Calculated properties

Ir(111), with a quarter layer of O in fcc hollows (2×2), band of the skeletal bend at C bonded to three C and Ru (mixed with the Ru-C stretch of CH bonded to two C and Ru; the 4th highest in wavenumber of 4 such; one mode per cell) at the reacting site after the step Ru(EtCp)2 → C14H17Ru* + H* (Ru(EtCp)2 dissociates at a C-H bond of an ethyl's CH3), 1.0 nm² cell by r2SCAN+rVV10 (remark: such values missed their lab check in r2SCAN+rVV10; the product may have lower forms) -> harmonic vibrational frequency 329 1/cm, harmonic frequency with H replaced by D 289 1/cm
β-Si3N4(10-10) with 4.5 NH2 and 4.5 NH per nm², band of the antisymmetric Hf-N stretch of N bonded to two C and Hf (mixed with the rock of CH3 bonded to N; one mode per cell) at the reacting site after the step N-H* + Hf(NMe2)4 → N-Hf(NMe2)3* + HNMe2, 1.3 nm² cell by r2SCAN+rVV10 (remark: such values missed their lab check in r2SCAN+rVV10; the product may have lower forms; less sure, as it couples to atoms that were held) -> harmonic vibrational frequency 516 1/cm, harmonic frequency with H replaced by D 449 1/cm
OH-terminated α-cristobalite SiO₂(101) with 4.9 single Si-OH groups per nm², band of the bend of OH bonded to Si (mixed with the Si-O stretch of O bonded to Hf and Si; one mode per cell) at the reacting site after the step O-Hf(OMe)3* → O-HfH(OMe)2* + H2C=O (earlier: Hf(OMe)4 monomer binds at O-H and loses OMe as MeOH), cell area 1.6 nm² by r2SCAN+rVV10 (remark: such values missed their lab check in r2SCAN+rVV10; the product may have lower forms) -> harmonic vibrational frequency 1028 1/cm
hydroxylated α-Al₂O₃(0001) slab bearing 15.3 bridging OH per square nanometer of surface, band of the rock of CH3 bonded to Al (mixed with the bend of OH bonded to two Al; antisymmetric Al-C stretch of CH3 bonded to Al; the 3rd highest in wavenumber of 3 such; 7 modes per cell) at the reacting site after the step O-SiMe3* + Al2Me6 → O-Al2Me5* + SiMe4 (earlier: SiMe3(NMe2) binds at O-H and loses NMe2 as HNMe2), cell area 1.4 nm² by rev-vdW-DF2 (remark: such values missed their lab check in r2SCAN+rVV10; the product may have lower forms; less sure, as it couples to atoms that were held) -> intensity-weighted average harmonic wavenumber 622 1/cm
amorphous InGaZnO₄ surface with 6.9 OH groups per nm², band of the scissor of SiH2 bonded to two O (one mode per cell) at the reacting site after the step O-H* + O-SiH2(NEt2)* → (O)2SiH2* + HNEt2 (earlier: SiH2(NEt2)2 binds at O-H and loses NEt2 as HNEt2), cell area 1.2 nm² by r2SCAN+rVV10 (remark: such values missed their lab check in r2SCAN+rVV10; one small patch, and a learned potential made the glass; the product may have lower forms) -> harmonic vibrational frequency 996 1/cm, harmonic frequency with H replaced by D 723 1/cm
HfZrO4 in Pc, Ti on Hf's site next to interstitial H, polar orthorhombic phase, Hf and Zr in alternate (001) planes, charge -3, C1 symmetry, local vibrational mode: the 3rd highest of 3 by r2SCAN -> harmonic frequency 1071 1/cm
hydroxylated m-HfO₂(001) with 7.6 bridging OH/nm², band of the bend of OH bonded to two Hf and Mo (the lower in wavenumber of 2 such; one mode per cell) at the reacting site after the step O-H* + MoO2Cl2 → O-MoO2Cl* + HCl, cell area 1.1 nm² by PBEsol (remark: such values missed their lab check in r2SCAN+rVV10; the product may have lower forms; less sure, as it couples to atoms that were held) -> harmonic vibrational frequency 568 1/cm
(0001)-oriented SiC (4H polytype) with one OH bonded to each uppermost silicon atom, band of the Si-O stretch of OH bonded to Hf and Si (2 modes per cell) at the reacting site after the step O-H* + Hf(NMe2)4 → O-Hf(NMe2)3* + HNMe2, cell area 1.0 nm² by rev-vdW-DF2 (remark: an idealized termination; the product may have lower forms) -> intensity-weighted average harmonic wavenumber 759 1/cm
hydroxylated h-La₂O₃(0001) (10.0 OH nm⁻²), band of the bend of OH bonded to three La (mixed with the bend of OH bonded to two La; the 2nd highest in wavenumber of 4 such; one mode per cell) at the reacting site before the step O-H* + HfCl4 → O-HfCl3* + HCl, cell area 1.2 nm² by r2SCAN+rVV10 (remark: such values missed their lab check in r2SCAN+rVV10; one of several forms of this termination) -> harmonic vibrational frequency 668 1/cm, harmonic frequency with H replaced by D 488 1/cm
H-terminated Si(110) (apart from the reaction site), band of the bend of SiH bonded to three Si (8 modes per cell) at the reacting site after the step SnCl4(g) → SnCl3* + Cl* (at two bonded surface atoms (bare Si and bare Si)), cell area 1.3 nm² by PBEsol (remark: the product may have lower forms) -> intensity-weighted average harmonic wavenumber 587 1/cm
clean Ru(0001), band of the C-H stretch of CH3 bonded to N (mixed with the antisymmetric C-H stretch of CH3 bonded to N; the 3rd highest in wavenumber of 7 such; one mode per cell) at the reacting site after the step Ta(NMe2)5 → Ta(NMe2)4* + NMe2*, cell area 1.0 nm² by r2SCAN+rVV10 (remark: such values missed their lab check in r2SCAN+rVV10; the product may have lower forms) -> harmonic vibrational frequency 3021 1/cm, ν_anh (Morse estimate) 2882 1/cm
clean W(110), band of the symmetric W-N stretch of N bonded to two C and two W (mixed with the motion of the slab's own bonds; one mode per cell) at the reacting site after the step SiMe3(NMe2) → SiMe3* + NMe2*, cell area 1.1 nm² by PBEsol (remark: such values missed their lab check in r2SCAN+rVV10; the product may have lower forms) -> harmonic vibrational frequency 307 1/cm
zinc blende GaAs, Cu_Ga–Si_Ga complex, charge -1, Cs symmetry, local vibrational mode: the 2nd highest of 3 by PBEsol at r2SCAN's lattice -> harmonic vibrational frequency (64-site supercell, single k-point) 355 1/cm
anatase TiO₂ in #141, V_O–Hᵢ complex, charge +1, C2v symmetry, local vibrational mode: the 2nd highest of 2 by HSE06 at r2SCAN's lattice (remark: the H fills the vacancy) -> harmonic vibrational frequency (72-site supercell, single k-point) 1063 1/cm
otherwise H-covered Si0.25Ge0.75(001)-2×1, band of the antisymmetric stretch of H bonded to B and Si (mixed with the symmetric stretch of H bonded to B and Si; one mode per cell) at the reacting site after the step B2H6(g) → BH3* + BH3(g) (at the two atoms of one dimer (bare Si and bare Si)), 2.5 nm² cell by r2SCAN+rVV10 (remark: the product may have lower forms) -> harmonic vibrational frequency 1267 1/cm, harmonic frequency with H replaced by D 899 1/cm